Crystal  Space group  Case  Theory  Calculated E_g of the input bands [eV]
GaN  -  temperature: 300, carriers: holes, doping: 18  r²SCAN's bands with HSE06's correction to the gap (without spin-orbit coupling)  3.21
LiKO  Cmce, #64  temperature: 300, carriers: electrons, doping: 19  r²SCAN's bands with HSE06's correction to the gap (without spin-orbit coupling)  4.01
InGaO3  R3m  temperature: 300, carriers: electrons, doping: 19  r²SCAN's bands with HSE06's correction to the gap (without spin-orbit coupling)  3.15